Compound  Symmetry  Case  Functional  Remark  Result
transition state of the gas-phase abstraction Rh(Me-amd)(CO)2 + O → Rh(CH3NC(CH3)NCH2)(CO)2 + OH  -  triplet path; Me-amd: N,N'-dimethylacetamidinate  ωB97X-D3(BJ)  -  unsigned imaginary frequency ν_i 1861 1/cm; d(Rh–O) of the additional bond between the reactants 2.16 angstrom; order of the additional rhodium-oxygen bond between the two reacting species from Mayer analysis 0.78; q_Hirshfeld (first reactant fragment) 0.37 e; N_α − N_β on the first reactant fragment 1.13
HfO₂  Pca2₁  complex of an oxygen-site vacancy and carbon substituting for oxygen, charge +1, spin 1/2, on the O site with 4 Hf at a mean 2.18 Å and the O site with 4 Hf at a mean 2.18 Å, about C1 symmetry, nucleus: Hf with 7 O at 2.02 to 2.25 Å, 4.45 Å from the atom with the most spin  PBEsol on HSE06 geometries  this charge is never the stable one; the electron may be partly the host's own; the isotropic part lacks core polarization  ¹⁷⁷Hf Fermi contact hyperfine interaction 21.2 MHz; axial part (A∥ − A_iso)/2 of the ¹⁷⁷Hf hyperfine tensor 1.92 MHz
amorphous indium gallium zinc oxide with an atomic ratio of In:Ga:Zn = 1:1:2  -  O atom (bonded to 1 In, 1 Ga and 2 Zn; 2.94 Å from the defect) at interstitial H (charge -1; as H on metal; nearest metals Zn at 1.6 Å, Zn at 1.9 Å, Ga at 2.5 Å, Zn at 2.6 Å and Ga at 3.0 Å)  HSE06 on r2SCAN geometries  such values missed their lab check; a learned potential made the glass; usually not the lowest form at this charge  nuclear quadrupole coupling constant C_Q of ¹⁷O -3.07 MHz
wurtzite GaN  P63mc  Be on Ga's site next to P on N's site, charge 0, Cs symmetry, local vibrational mode: the highest of 6, mainly a stretch of P-Be, in a phonon gap  HSE06 at r2SCAN's lattice  its lab check passed, but had no case like this  harmonic vibrational frequency 521 1/cm
rutile TiO₂ codoped with 1 Zn_Ti and 2 Ta_Ti per 16 f.u.  -  minimum-energy configuration among those examined, no residual stress, sp. gr. Cm, rutile parent-cell axes (a ≤ b)  LDA  not checked against measurements; the rutile cell can't hold a distortion that may lower it  lattice parameter along the a axis 4.582 angstrom; b lattice parameter 4.582 angstrom; c-axis lattice constant 2.941 angstrom; V/f.u. 30.87 Å³
one Al adatom on strained Ir(111) (ε_xx = ε_yy = +3%)  -  -  r2SCAN+rVV10  this method missed its lab check on metal adatoms; the program warned about an electronic state  adsorption energy referenced to the isolated gas-phase atom (negative if bound) -5.126 eV
C  Fd-3m  Hf on C's site, in its lowest form at each charge  DD-r2SCAN  -  defect relaxation volume for q = 0 15.8 Å³; slope of the defect formation energy versus biaxial strain in the (001) plane (tensile positive) for charge state 0 -826 meV/%; minimum ∂E_form/∂ε over orientations, uniaxial tension along [110] with lateral relaxation, charge state 0 -533 meV/%; dE_f/dε for uniaxial stress ∥ [110] (ε > 0 in tension, q = 0, max. over orientations) -285 meV/%
TaN  P6̄2m  Os impurity, element-rich limits at μ_i = μ_i(pure element) or where a vacancy formation energy reaches zero, other compounds neglected  r2SCAN  this method missed its lab check; may not be converged with the cell's size; this route is in doubt  equilibrium activation energy for diffusion by the Ta vacancy mechanism, relative to its most stable site (Ta-rich limit) 6.12 eV; Q (V_Ta mechanism, equilibrium, N-rich, from the most stable site) 3.42 eV
ZrN  Fm-3m  in shear on (111) along [1-10], other stresses relaxed  RPBE  -  true shear stress at a shear strain of 1.4% 2.17 GPa; true shear stress at a shear strain of 3.5% 5.43 GPa; true shear stress at a shear strain of 7% 10.9 GPa; true shear stress at a shear strain of 10.5% 15.9 GPa; true shear stress at a shear strain of 14% 20.1 GPa; true shear stress at a shear strain of 17.5% 23.2 GPa
amorphous indium gallium zinc oxide with an atomic ratio of In:Ga:Zn = 3:2:1  -  O atom (bonded to 2 Ga and 2 Zn; 3.96 Å from the defect) at interstitial H (charge +1; as a hydroxyl; nearest metals In at 2.5 Å, Zn at 2.5 Å, Zn at 2.8 Å, In at 2.9 Å and In at 3.0 Å)  r2SCAN  such values missed their lab check; a learned potential made the glass  nuclear quadrupole coupling constant C_Q of ¹⁷O 3.14 MHz; electric field gradient asymmetry parameter 0.48
HfO₂ model cluster Hf(OH)₃-OHf(OH)₃ at the second transition state of its hafnium–oxygen bond scission by H₃PO₄ in aqueous medium  -  4 further explicit waters, etchant at 1 mol/L, a path on which the metal first binds the new group; at this point: H transfer  B3LYP-D4/C-PCM  -  Hf–O(leaving group) distance 2.362 angstrom; imag. freq. (abs. value) 622 1/cm
amorphous oxide of Ga and Zn in the atomic ratio 1:2  -  O atom (bonded to 2 Ga and 2 Zn at 1.84 to 2.37 Å), pristine, quenched model 5  HSE06 on r2SCAN geometries  such values missed their lab check; a learned potential made the glass  nuclear quadrupole coupling constant C_Q of ¹⁷O 3.85 MHz
amorphous In-Ga oxide (In:Ga = 1:5)  -  Ga atom (bonded to 4 O at 1.78 to 1.95 Å), defect-free, quenched sample 6  r2SCAN  such values missed their lab check; a learned potential made the glass  C_Q(⁷¹Ga) 21.2 MHz; electric field gradient asymmetry parameter 0.82
reaction Ni(tmeda)Cl2* → NiCl2* + tmeda* on Ni/Si-terminated NiSi(111) precovered with 3.9 I per nm²  -  1.54 nm² cell, tmeda: tetramethylethylenediamine  harmonic transition-state theory on RPBE//rev-vdW-DF2  the path may rise further; only an estimate, as no saddle converged; may be too fast, as any rise to the separated fragments isn't counted; may be bound too weakly, as this method favours another spin; the reactant is unbound in this method, so this means little  log10 k_fwd (s⁻¹) at 200 °C 4.0; log10 k_fwd (s⁻¹) at 300 °C 5.4; log10 k_fwd (s⁻¹) at 400 °C 6.3
C substituting for Si at the Σ9 (221)[1-10] symmetric tilt grain boundary in fluorite CoSi2  -  0.79 solute atoms per nm²  r2SCAN + Landauer transport  this method missed its lab check on pure metals' clean boundaries; may not be converged  solute-induced increase in specific grain boundary resistance 0.39 fΩ m²; specific resistance 2.38 fΩ m²; ⟨R⟩, average electron reflection probability 65.9 %; conductance per area from the Landauer formula 0.2773 ×10¹⁵ S/m²
MoF₆(ads) → MoF₅(ads) + F(ads) on MoSi₂(112) (tetragonal, Si termination, Mo precoverage 19.4 nm⁻²)  -  slab cell with a surface area of 1.24 nm²  harmonic transition-state theory on optB88-vdW//rev-vdW-DF2  the same calculation in rev-vdW-DF2 missed its lab check on clean surfaces' barriers; an adsorbed state may be short-lived; may be too fast, as any rise to the separated fragments isn't counted; further bonds break past the saddle  log10 k_fwd (s⁻¹) at 200 °C 12.5; log10 k_fwd (s⁻¹) at 300 °C 12.6; log10 k_fwd (s⁻¹) at 400 °C 12.7
monoclinic ZrO₂  P2₁/c  complex of strontium substituting for zirconium and carbon substituting for oxygen, charge -1, spin 1/2, on the O site with 3 Zr at a mean 2.09 Å, about C1 symmetry, nucleus: Sr with 6 O at 2.29 to 2.50 Å, part of the defect, 2.9 Å from the atom with the most spin  PBEsol on HSE06 geometries  -  electric quadrupole coupling constant of strontium-87 64.7 MHz; net spin within the atom's Voronoi cell 0.004 electrons
α-cristobalite SiO2(101) with 4.9 single silanols per nm²  -  reaction O-SiH2(NEt2)* + OH → O-SiH2(OH)* + NEt2 (ligand's substitution by a radical; following O-H* + SiH2(NEt2)2 → O-SiH2(NEt2)* + HNEt2; the grafted Si is bonded to one O of the surface), 1.63 nm² cell  HSE06-D3(BJ)//r2SCAN+rVV10  not checked against measurements; no saddle was found  ΔE‡_overall, largest rise from any state to a subsequent one, desorption step included 0.79 eV
near-interface hydrogen interstitial in a-Al₂O₃/bixbyite-In₂O₃(001)  -  0.9 Å into the bixbyite In2O3 from interface 1, bonded to 1 O at charge +1, bonded to 1 Al + 1 In at charge -1  HSE06  one site in one model; one charge is only metastable; includes a wider rearrangement of the stack; its depth differs with its charge; this method missed its lab check  position of the +1/0 defect level above the bixbyite In₂O₃ valence band maximum 6.31 eV; transition level below conduction band of bixbyite In2O3 (+1/0) -3.70 eV; defect level (+1/0) above E_V of a-Al₂O₃ 6.47 eV; CTL (+1/0) depth below the a-Al₂O₃ CBM -1.03 eV; position of the +1/-1 defect level above the bixbyite In₂O₃ valence band maximum 4.09 eV; transition level below conduction band of bixbyite In2O3 (+1/-1) -1.48 eV
amorphous In-Ga-Zn oxide (In:Ga:Zn = 1:3:6)  -  Ga atom (bonded to 4 O; 3.58 Å from the defect) at an O vacancy holding one H (charge +1; as H on metal; the missing O was bonded to 1 Ga and 3 Zn; nearest metals Ga at 1.7 Å, Zn at 2.0 Å, Zn at 2.1 Å, Zn at 2.6 Å and Zn at 3.4 Å)  r2SCAN  not checked against measurements; a learned potential made the glass; without the cell's charged background, about 0.2 eV higher per unit of positive charge; with the core hole its sign may differ  initial-state contribution to the Ga 1s binding energy shift from the average over Ga atoms in the defect-free film 0.07 eV; Ga 1s binding energy shift in the initial-state approximation, relative to the same atom without the defect -0.01 eV
bare (110)-oriented tantalum surface  -  N atom (in C6H18N3Si; bonded to 2 C and Si) of reacted SiH(NMe2)3 (split into C6H18N3Si (on Ta) and H (on Ta)), adsorbate coverage of 0.81 per nm²  r2SCAN on r2SCAN+rVV10 geometries  other products may be lower  ground-state q_Bader(N) -1.55 e; final-state partial charge on N from Bader analysis, including the charge of the core hole -1.32 e; adsorbate's uptake of Bader electrons in response to core ionisation (overstates the charge transfer) 0.59
restructured a-Si₃N₄ with NH₂ and NH  -  one impact of a neutral 35 eV Ar atom, normal incidence, impact line 1.12 Å from a N atom 4.2 Å below the top and 0.41 Å from a Si atom 5.2 Å below the top, slab at 0 K  r2SCAN molecular dynamics  one trajectory, not a mean; a learned potential made the glass  final E_k(remaining atoms) at t = 326 fs 6.48 eV; ΔE_pot at end of run (326 fs) 6.98 eV; energy dissipated by the damping representing the surrounding solid by the end of the 326 fs run 19.17 eV
Si dangling bond with three C neighbors and an added S atom near the polar 4H-SiC/SiO₂ interface  -  at a depth of 0.8 Å in 4H-SiC, measured from interface 1 between its Si face (0001) and SiO₂  r2SCAN  one site in one model; the site was built around H, so may be tight; a lower structure may be missing; the passivant also bonds to other atoms; not checked against measurements  energy released on binding a free S atom, with the defect in charge state -1 both before and after 4.43 eV; S removal energy referenced to the free atom at E_F = (E_c + E_v)/2 of 4H-SiC (positive if bound) 3.07 eV; energy cost of removing the bound S as a free atom with E_F at the conduction band edge of 4H-SiC 4.37 eV
reaction Rh(cyclo[CH2CH2CHCHCH2CHCHCH])(EtCp)* → Rh(EtCp)* + cyclo[CH2CH2CHCHCH2CHCHCH]* on Rh(100)  -  -  rev-vdW-DF2  close to its periodic image, so may depend on the cell's size; the barrier may be far too high, as the path may not begin at the reactant's lowest pose; the path may not begin at the reactant's pose; DFT didn't follow the whole path; the saddle is mainly another motion than the bond's breaking  breaking Rh-C bond distance at the TS 2.53 angstrom; modulus of the imaginary harmonic frequency of the transition structure on a rigid slab 12 1/cm; net Bader charge of the adsorbate at the transition state -0.40 e; change in forward activation energy on including zero-point energy 0.03 eV
phosphorus outdiffusion at the silicon-terminated (111) surface of C54 TiSi₂  -  cell axes ordered a < b < c, 1.5 P/nm², subsurface (0–2.15 Å) → surface, most stable sites  r2SCAN+rVV10 + harmonic transition-state theory on rescaled rev-vdW-DF2 geometries and vibrations  not checked against measurements; the clean surface is partly reconstructed; a host atom moved far off its site; metastable, as a structure with a displaced host atom lies over 1 eV lower; the saddle leads to a state with a displaced host atom  log₁₀ k (T = 200 °C, k in s⁻¹) 5.3; log₁₀ k (T = 300 °C, k in s⁻¹) 6.6; log₁₀ k (T = 400 °C, k in s⁻¹) 7.5
W-O bond breaking by H₂SO₄(aq) in WO₃ modeled as a WO₂(OH)-OWO₂OH cluster  -  via initial addition of the incoming ligand to the metal, 1 M etchant as a preformed complex, 3 added explicit waters  LC-ωPBE-D3(BJ)/SMD//B3LYP-D4  this method missed its lab check; includes the metal's uptake of water; the metal may hold too few waters; forms with a further bridge, which can be much lower, were left out  relative Gibbs energy of the post-reaction complex (25 °C, separated reactants as zero) -18.6 kJ/mol
theta-Al₂O₃  -  complex of an aluminum-site vacancy and iron substituting for aluminum, in the lowest-energy configuration along its migration path  PBEsol  a rival form or path lies close; not checked against measurements  relaxation volume of the defect with charge -3, electron chemical potential at the VBM 5.9 Å³; relaxation volume of the defect with charge -3, electron chemical potential at the CBM -15.7 Å³
HBr on fluorinated hexagonal La₂O₃(0001) exposing 15.0 F per 100 Å²  -  molecular adsorption, coverage 0.83 nm⁻²  rev-vdW-DF2//r2SCAN+rVV10  not checked against measurements; one of several forms of this termination; the surface is metastable, as it has a lower form; at best metastable, as a reacted form is lower in r2SCAN+rVV10  ΔE_ads (negative means binding) -0.32 eV
Al4Sb3As  P-43m  Pd on Al's site, an ordered alloy  r2SCAN+rVV10  -  net atomic charge of Pd from Bader analysis, defect charge state +1 -0.30 e; net atomic charge of Pd from Bader analysis, defect charge state 0 -0.30 e; net atomic charge of Pd from Bader analysis, defect charge state -2 -0.38 e
reactant complex (RC) for RhF₆ + (CH₃)₃CNH₂ → Rh((CH₃)₃CNH)F₅ + HF (protolysis, gas phase)  -  quartet PES  r2SCAN-D4//ωB97X-D3(BJ)  not checked against measurements  H − H(separated reactants) at 298 K -158.4 kJ/mol
clean (0001)-oriented cobalt surface  -  recoil ejection of Co from the surface, surface-normal outward recoil of the topmost Co (9 Co-Co bonds to the surface), lateral cell 0.63 nm², 0 K  r2SCAN molecular dynamics  this method missed its lab check on differences between elements' cohesive energies; from the kinematics of one elastic head-on hit from behind, so not a sputtering threshold  He ion energy at which the maximum energy transfer equals the threshold recoil energy 26.9 eV; Ne ion energy at which the maximum energy transfer equals the threshold recoil energy 8.44 eV; Ar ion energy at which the maximum energy transfer equals the threshold recoil energy 6.66 eV; Kr ion energy at which the maximum energy transfer equals the threshold recoil energy 6.61 eV; Xe ion energy at which the maximum energy transfer equals the threshold recoil energy 7.50 eV; incident e⁻ energy at the onset of ejection by direct momentum transfer 150 keV
aqueous oxidation of the Ge-Si bond in GeH(SiH₃)₂-SiH₃, a cluster model of SiGe, by peracetic acid with HF  -  3 additional explicit water molecules, 1 M preassociated etchant, single-step oxidation  LC-ωPBE-D3(BJ)/SMD//B3LYP-D4  this method missed its lab check  relative Gibbs energy of the pre-reactive complex (25 °C, separated reactants as zero) 23.8 kJ/mol; relative Gibbs energy of the TS referenced to separated reactants (Ge-O forms, Si-O forms, Ge-Si breaks, O-O breaks, 4 H transfers, 25 °C) 132.6 kJ/mol; relative Gibbs energy of the post-reaction complex (25 °C, separated reactants as zero) -394.4 kJ/mol